DFT results

Crystal	Symmetry	System	Method	Electron affinity [eV]
AgCuF$_6$(10$\bar{1}$0) surface	R$\bar{3}$, rhombohedral	4.5 Å film	PBEsol	8.23